Calculated properties

atomic hydrogen adsorbed on the Si-terminated (10-12) surface of TaSi2 with 7.9 preadsorbed bromine atoms per nm², 1.53 nm² of surface per periodic cell by r2SCAN+rVV10//rev-vdW-DF2 (remark: the same calculation in rev-vdW-DF2 missed its lab check on clean surfaces; the surface itself rearranges; the layer has a lower arrangement that the search missed; may include a further rebuilding of the surface) → ΔE_form, H2(g) reference -0.33 eV, ΔΔE_ads vs. clean surface (positive = weaker binding) 0.13 eV
interstitial O near the HfO2/Ge(001) interface, 1.1 Å into the Ge from interface 1, the upper (001) face of Ge against HfO2, bonded to 2 Ge at charge +2, bonded to 1 Ge + 1 Hf at charge -2, Fermi level at the VBM of Ge, against O2 molecules by HSE06 (remark: one site in one model; includes a wider rearrangement of the stack; its rebonding leaves an atom further out short of a bond; not converged with the cell's size; its depth differs with its charge; not checked against measurements) → formation energy for a defect charge of -1 -0.88 eV, formation energy for a defect charge of -2 -0.45 eV
SiH2Cl adsorbed on the Co/Si-terminated (100) surface of CoSi precovered with 0.6 iPr-dad per nm², 1.56 nm² cell, iPr-dad: 1,4-diisopropyl-1,4-diazabutadiene by RPBE//rev-vdW-DF2 (remark: the same calculation in rev-vdW-DF2 missed its lab check on clean surfaces) → E_form (ref. SiH4(g), HCl(g), H2(g)) -1.37 eV
Si monovacancy near the interface between HfSiO4 and Si(001), 4.6 Å into the Si from interface 1, upper (001) face of Si against HfSiO4, site bonded to 4 Si, EF at the Si VBM, vs. Si by HSE06 (remark: one site in one model; a nearby site is lower; a lower state of another sort isn't counted; not converged with the cell's size; not checked against measurements) → formation energy for a defect charge of +1 3.26 eV, formation energy for a defect charge of -1 4.06 eV
HfCp2(NH) adsorbed on Hf/N-terminated HfN(100) by RPBE//rev-vdW-DF2 (remark: the same calculation in rev-vdW-DF2 missed its lab check; an adsorbate's ring lies on the surface, and has nearly left its metal) → energy of formation from Hf(s), CH4(g), NH3(g) and H2(g) 10.85 eV
AlBrI adsorbed on Al-terminated D023-ZrAl3(110) by rev-vdW-DF2 (remark: this method missed its lab check) → energy of formation from Al(s), HBr(g), HI(g) and H2(g) -3.57 eV
PF3-precovered Ir(111) (2.9 PF3 per nm²) with adsorbed OH, 1.03 nm² of surface per periodic cell by r2SCAN+rVV10//rev-vdW-DF2 (remark: the same calculation in rev-vdW-DF2 missed its lab check on clean surfaces) → formation energy ΔEf with respect to gaseous H2O and H2 0.07 eV, ΔΔE_ads vs. clean surface (positive = weaker binding) -0.03 eV
HCO adsorbed on Ru(10-15) precovered with 1.2 dmpd per nm², 1.69 nm² cell, dmpd: 2,4-dimethylpentadienyl by optB88-vdW//rev-vdW-DF2 (remark: the same calculation in rev-vdW-DF2 missed its lab check on clean surfaces) → E_form (ref. CH4(g), H2O(g), H2(g)) 0.67 eV
CHCHNCH on Al-terminated NiAl(100) by rev-vdW-DF2 (remark: this method missed its lab check) → E_form (ref. CH4(g), NH3(g), H2(g)) 2.75 eV
interstitial O near the interface of SiO2 on Si0.5Ge0.5(001) strained to Si, 1.9 Å into the amorphous SiO2 from interface 1, bonded to 2 Si at charge 0, Fermi level at the VBM of Si0.5Ge0.5, against O2 molecules by HSE06 (remark: one site in one model; not checked against measurements) → formation energy for a defect charge of 0 -4.40 eV
cyclo[CH(Si)CHCHCHCH]* on NiSi(010), mixed Ni/Si termination, indexed with b < a < c by r2SCAN+rVV10//rev-vdW-DF2 (remark: the same calculation in rev-vdW-DF2 missed its lab check) → E_form (ref. SiH4(g), CH4(g), H2(g)) 4.46 eV
H_i in a-In-Al-O (In:Al = 2:1), averaged across sites, EF at the CBM, relative to half the H2 energy by HSE06 (remark: a learned potential made the glass; not checked against measurements) → energy of formation for charge state +1 -0.61 eV, formation energy in charge state -1 (hydride configurations only for charge -1) 0.97 eV